First-principles data

r2SCAN+rVV10 predicts that the band of the C-H stretch of CH bonded to C and Si (2 modes per cell) at the reacting site after the step C2H2(g) → C2H2* (at the two atoms of one dimer (bare Si and bare Si)) on Si(001)-(2×1) surface terminated with hydrogen except at the reaction site (2.4 nm² cell) (remark: the product may have lower forms) has a mean length of the stretching bonds of 1.091 Å and a Cartesian force constant between the bond's two atoms (along the bond) of 31.2 eV/Å².
rev-vdW-DF2 predicts that the band of the Si-O stretch of OH bonded to Si (mixed with the motion of the slab's own bonds; one mode per cell) at the reacting site after the step O-H* + SiMe3Cl → O-SiMe2Cl* + CH4 on amorphous SiO2 with 4.1 OH per nm² (1.5 nm² cell) (remark: one small patch, and a learned potential made the glass; the product may have lower forms) has a mean length of the stretching bonds of 1.644 Å.
r2SCAN+rVV10 gives the band of the symmetric N-H stretch of NH2 bonded to Hf and Si (one mode per cell) at the reacting site after the step N-H* + Hf(NEtMe)4 → N-Hf(NEtMe)3* + HNEtMe on (0001) surface of β-Si3N4 bearing 6.0 NH2 and 6.0 NH per square nanometer (1.5 nm² cell) (remark: the product may have lower forms) a mean length of the stretching bonds of 1.017 Å and a Cartesian force constant between the bond's two atoms (along the bond) of 39.8 eV/Å².